Computed values

At the dielectric-dependent PBE0 level, a-Ta0.6Y0.4O2.1 on top of 4H-SiC (remark: a learned potential made the glass) shows a calculated dielectric film band gap (Eg) of 5.758 eV.

According to dielectric-dependent PBE0, a-P0.7Ta0.3O2.5 on top of GaN (remark: a learned potential made the glass) has a calculated dielectric film band gap (Eg) of 6.700 eV.

At the dielectric-dependent PBE0 level, a-Ga0.9Si0.1O1.55 on top of monolayer MoS2 (remark: a learned potential made the glass; this method failed its lab check) shows a calculated dielectric film band gap (Eg) of 5.164 eV.

According to dielectric-dependent PBE0, a-Ta0.6Mg0.4O1.9 on top of Si (remark: a learned potential made the glass; this method failed its lab check) has a calculated dielectric film band gap (Eg) of 6.275 eV.

At the dielectric-dependent PBE0 level, a-Hf0.8B0.2O1.38N0.35 on top of GaN (remark: a learned potential made the glass) shows a calculated dielectric film band gap (Eg) of 4.987 eV.

According to dielectric-dependent PBE0, amorphous Mg0.6Hf0.4O1.4 on InGaAs2 (remark: a learned potential made the glass; this method failed its lab check) has a calculated dielectric film band gap (Eg) of 6.213 eV.

At the dielectric-dependent PBE0 level, amorphous Ta2O5 on Si (remark: a learned potential made the glass; this method failed its lab check) shows a calculated dielectric film band gap (Eg) of 5.679 eV.

At the dielectric-dependent PBE0 level, amorphous Al0.8Hf0.2O1.6 on GaN (remark: a learned potential made the glass) shows a calculated dielectric film band gap (Eg) of 7.077 eV.

According to dielectric-dependent PBE0, a-In0.7Ti0.3O1.65 on top of GaN (remark: a learned potential made the glass) has a calculated dielectric film band gap (Eg) of 3.632 eV.

According to dielectric-dependent PBE0, a-HfO2 on top of GaAs (remark: a learned potential made the glass; this method failed its lab check) has a calculated dielectric film band gap (Eg) of 6.232 eV.

According to dielectric-dependent PBE0, a-Nb0.6Be0.4O1.63N0.18 on top of GaN (remark: a learned potential made the glass) has a calculated dielectric film band gap (Eg) of 4.738 eV.

According to dielectric-dependent PBE0, amorphous Mg2Pr2O5 on GaN (remark: a learned potential made the glass; 4f levels left out) has a calculated dielectric film band gap (Eg) of 5.161 eV.